Computed values

r2SCAN meta-GGA gives the (010) surface plane of Sr₁₀As₂Se₇ in #58 a surface formation energy of 0.5 J/m^2. r2SCAN meta-GGA gives the (112) surface plane of GaAsO₄ (gallium arsenate) in #63 a surface formation energy of 0.5 J/m^2. r2SCAN meta-GGA gives the (101̄0) surface plane of SrPd₅ in #191 a surface formation energy of 1.4 J/m^2. r²SCAN+rVV10 predicts that the (010) surface plane of BaHgTe₂ in #14 has a surface formation energy of 0.4 J/m^2. DFT-LDA gives the (001) surface plane of Ta₄SeS in #129 a surface formation energy of 0.2 J/m^2. r2SCAN meta-GGA predicts that the (111) surface plane of CoNi₃Si₈ in #139 (spin polarization neglected) has a surface formation energy of 1.5 J/m^2. r2SCAN meta-GGA predicts that the (102) surface plane of NaCoGa₆ in #123 (spin polarization neglected) (remark: perhaps lowered by a distortion) has a surface formation energy of 0.8 J/m^2. DFT (PBEsol) gives the (105) surface plane of CaPd₂Ga₂ in #139 a surface formation energy of 1.1 J/m^2. r2SCAN meta-GGA predicts that the (101) surface plane of monoclinic Sr₂CdWO₆ (remark: perhaps lowered by a distortion) has a surface formation energy of 1.1 J/m^2. r2SCAN meta-GGA predicts that the (210) surface plane of Lu₂Th(CN₂)₅ in #47 (remark: may be polar) has a surface formation energy of 0.9 J/m^2. r²SCAN+rVV10 predicts that the (100) surface plane of CdZnIn₄Se₄S₄ in #81 has a surface formation energy of 0.8 J/m^2. r2SCAN meta-GGA predicts that the (0001) surface plane of Sc₂N in #166 has a surface formation energy of 1.5 J/m^2.